compound  symmetry  case  functional  remark  work function Φ [eV]
Ba1 O6 Ru2(100) surface  Pbam  12.0 Å film  HSE06  -  4.96
Zr3NbN4  R-3m  (11-20) surface, 6.4 Å film  HISS  -  2.74
Hf1 N5 Nb1 Zr3(110) surface  I4mm  9.0 Å film  optPBE-vdW  -  2.66
Pt2Cu  P63/mmc  (0001) surface, 19.7 Å film  SCAN+rVV10  -  5.90
Co1 Pd2(110) surface  Immm  10.9 Å film  rMS-RPBEl  -  4.69
Au1 Mg3 Pd1(110) surface  Cmcm  9.0 Å film  PBEsol  -  3.85
CuGePSe  R3m  (11-20) surface, 17.3 Å film  r2SCAN  -  4.81
Al3 Co2 Hf3 Rh1(10-10) surface  P-62m  5.9 Å film  r²SCAN+rVV10  -  3.78
Ni5Ga6  Immm  (001) surface, 5.9 Å film  GAM  -  4.47
Sc2TiZn6  P6/mmm  (10-10) surface, 19.2 Å film  r2SCAN  -  4.28
C1 N3 V1 W3(11-20) surface  P3m1  7.1 Å film  r2SCAN  -  4.74
V  -  (0001) film, about 11 Å thick, with Ti for the outermost V  BEEF-vdW  -  3.28
Ag5Al3  C2/m  (100) surface, 4.6 Å film  PBEsol  -  4.32
In3SeF7  -  O substituting for F (site 1 of 3) in a sheet, 1 in 21  r2SCAN  doubtful  7.58
Ca1 Rh1 Si1(100) surface  P4/nmm  8.2 Å film  mBEEF  -  3.50
P1 Pd4(001) surface  I41/a  11.1 Å film  r2SCAN  -  4.45
Hf5 Zn3(110) surface  P4/mmm  6.8 Å film  HSE06  -  4.31
YCu4Zn2  I4/mmm  (100) surface, 9.5 Å film  PBEsol  -  4.27
Hf2 Ru1 Ta1(110) surface  P4/mmm  11.3 Å film  r²SCAN+SOC  -  4.29
Ti4In2C  I41/amd  (001) surface, 19.1 Å film  HSE12s  -  4.02
Sr2Pd  I4/mcm  (100) surface, 14.9 Å film  SCAN+rVV10  -  2.50
Al1 Co2 Ni1(11-20) surface  R3m  5.1 Å film  r2SCAN  -  4.33
Ba2 Ni2 Rh1(11-20) surface  R-3m  8.5 Å film  HISS  -  2.21
Cu1 In1 Pd2(100) surface  I4/mmm  6.1 Å film  r²SCAN+SOC  -  4.41
Al1 C2 Nb1(10-10) surface  R-3m  9.0 Å film  PBEsol  -  4.49
Cu1 Ti5(100) surface  Cmmm  6.0 Å film  PBEsol  -  3.91
Bi1 Te1 Y2(11-20) surface  R-3m  6.6 Å film  SG4  -  3.34
Pt1 Se6 V2  C2/m  sheet, 1 layer  rVV10  -  5.43
BaZn2Al  R-3m  (11-20) surface, 4.4 Å film  PBEsol  -  3.47
Ni1 Ru1(11-20) surface  P3m1  3.9 Å film  HSE06  doubtful  4.20
Co1 Fe3 Mn3(11-20) surface  R3m  4.9 Å film  r2SCAN  not the ground state; doubtful  3.89
Al6 Nb1 Ti5(001) surface  Immm  11.9 Å film  r²SCAN+SOC  -  4.04